Simulation summary

Formula & Case & Theory & Remark & Vertical trap level E$_{T}$ − E$_{V}$(a-HfO$_{2}$) for charge +1 → +2 [eV] & ΔQ = (Σ m$_{i}$ ΔR_i²)^½ between charge states +2 and +1 [amu^½ Å] \\
\hline
an O vacancy near the interface of amorphous HfO2 on amorphous Al2O3 & 0.9 Å into the amorphous HfO2 from interface 1, at a site bonded to 1 Al + 2 Hf & HSE06 & one site in one model; a metastable level; the defect moves or rebonds away from this site; a nearby site is lower; a lower state of another sort isn't counted; not converged with the cell's size; a lower structure may be missing; this method missed its lab check; includes rebonding & 1.33 & 22.4 \\